Simulation summary

Compound, Case, Method, Remark, Result
pristine W(110), "reaction C8H17S* → C8H17* + S* at a full inhibitor layer of 1-octanethiol (bound by OctSH → C8H17S* + ½ H2; 6.1 per nm²), 1.48 nm² cell", transition-state theory on optB88-vdW//r²SCAN+rVV10, r2SCAN+rVV10 missed its lab check on layers' densities and losses; the products may lie far above their lowest places; with estimated vibrations, "log10 kr (reverse reaction, kr in s⁻¹) at 250 °C 9.4"
pristine Ru(0001), "reaction [C4H7O]* + HfCp2Me2 → Me* + [C4H7O]Hf(C5H5)2Me* (HfCp2Me2 = bis(cyclopentadienyl)dimethylhafnium) at a full inhibitor layer of butanal (bound by butanal → C4H7O* + ½ H2; 3.8 per nm²), 1.57 nm² cell, gas at 10 Pa", transition-state theory on r²SCAN+rVV10, not checked against measurements; with estimated vibrations, "Arrhenius activation energy of the reaction from the adsorbed state at 250 °C 0.63 eV; log10 of the first-order pre-exponential factor for reaction of the adsorbed species in s⁻¹ at 250 °C 10.6; log10 of the rate constant from the adsorbed state in s⁻¹ at 250 °C 4.5; log10 kr (reverse reaction, kr in s⁻¹) at 250 °C 2.3; log10 of the one-way (forward) rate per site in s⁻¹ at 250 °C, with no reverse reaction -3.3"
bare Cu(111), "reaction [C6H5FN]* + HfCl4 → Cl* + [C6H5FN]HfCl3 at a full inhibitor layer of FC6H4NH2 (bound by FC6H4NH2 → C6H5NF* + ½ H2; 5.4 per nm²), less one molecule per cell,, 1.48 nm² cell, gas at 10 Pa", transition-state theory on optB88-vdW//r²SCAN+rVV10, "not checked against measurements; a lower path may exist; from a constrained structure, not a true saddle; the separated products may be too high; the top may be a constrained point on the way into the layer; with estimated vibrations", "log10 of the net turnover frequency in s⁻¹ at 150 °C, neglecting competing reactions -12.2; log10 of the net turnover frequency in s⁻¹ at 250 °C, neglecting competing reactions -9.8; log10 of the net turnover frequency in s⁻¹ at 350 °C, neglecting competing reactions -8.1"
bare Mo(110), "reaction MoCl5 → MoCl5* (between the inhibitors) at a full inhibitor layer of hexanethiol (bound by HexSH → C6H13S* + ½ H2; 5.9 per nm²), less one molecule per cell,, 1.54 nm² cell", r²SCAN+rVV10, "not checked against measurements; the adsorbed precursor is ionized, so this holds only at about one per cell; the inhibitors move aside, over an unknown barrier; the reference layer relaxed to a lower form; the top may be a constrained point on the way into the layer", energy barrier with respect to the adsorbed state 0.59 eV
amorphous HfO2 with 6.7 OH/nm², "reaction HfCl4 → HfCl3* + Cl* at a full inhibitor layer of isopropanol (bound by iPrOH + OH* → C3H7O* + H2O; 5.0 per nm²), 1.19 nm² cell", r²SCAN+rVV10, not checked against measurements; includes a rearrangement of the surface; one patch of a glass that a learned potential made; other bonds change too, energy of the adsorbed products relative to the separated reactants -0.74 eV
alpha-cristobalite SiO2(101) with 4.9 surface hydroxyls per nm² present as single silanols, "reaction O-H* + MoCl5 → O-MoCl4* + HCl at a full inhibitor layer of (dimethylamino)trimethylsilane (bound by SiMe3(NMe2) + H* → SiC3H9* + C2H7N; 2.5 per nm²), 1.63 nm² cell", optB88-vdW//r²SCAN+rVV10, not checked against measurements, "ETS − E(separated reactants) 1.31 eV; energy barrier with respect to the adsorbed state 1.94 eV; inhibitor-induced shift in transition-state energy (inhibited minus uninhibited surface, each at its best site) 2.34 eV; energy of the adsorbed products relative to the separated reactants 0.80 eV; reaction energy including product desorption, relative to the separated reactants 0.42 eV"
bare TiN(100), "reaction WCl5 → WCl4* + Cl* at a full inhibitor layer of aniline (bound by aniline → C6H6N* + ½ H2; 4.5 per nm²), 1.78 nm² cell, gas at 10 Pa", transition-state theory on rev-vdW-DF2//r²SCAN+rVV10, "not checked against measurements; from a constrained structure, not a true saddle; the top may be a constrained point on the way into the layer; with estimated vibrations", "log10 kr (reverse reaction, kr in s⁻¹) at 400 °C 6.1"
Si(100)-(2×1) surface with one NH2 and one H per dimer and all NH2 groups aligned on one side of the row, "MoCl5 adsorbed on a full inhibitor layer of butanethiol (bound by BuSH + NH2* → C4H9S* + NH3; 3.4 per nm²), 1.18 nm² cell, gas at 10 Pa", transition-state theory on HSE06-D3(BJ)//r²SCAN+rVV10, not checked against measurements; its electronic state is in doubt; with estimated vibrations, "log10 of the equilibrium fractional coverage of the molecular (non-dissociated) precursor state at 400 °C, ignoring its reactions -8.8"
"bare cubic TaN(100), distorted", "tricarbonyl(1,3-cyclohexadiene)ruthenium adsorbed, 1.54 nm² cell", rev-vdW-DF2//r²SCAN+rVV10, not checked against measurements; a structure isn't fully relaxed; its electronic state is in doubt; the ideal slab's distortion is peculiar to this cell, "molecular adsorption energy, E(surface + molecule) − E(surface) − E(molecule) -2.74 eV"
"model native oxide of Mo: a-MoO3, 4.1 OH nm⁻²", "reaction Ru(tmm)(CO)3 → Ru(tmm)(CO)2* + CO (Ru(tmm)(CO)3 = tricarbonyl(trimethylenemethane)ruthenium) at a full inhibitor layer of aniline (bound by aniline + OH* → C6H6N* + H2O; 2.7 per nm²), less one molecule per cell,, 1.46 nm² cell, gas at 10 Pa", transition-state theory on optB88-vdW//r²SCAN+rVV10, "not checked against measurements; from a constrained structure, not a true saddle; one patch of a glass that a learned potential made; with estimated vibrations", Arrhenius activation energy of the reaction from the adsorbed state at 250 °C 1.98 eV; log10 of the rate constant from the adsorbed state in s⁻¹ at 250 °C -5.0; lg of the reactive collision probability at the surface at 250 °C -11.9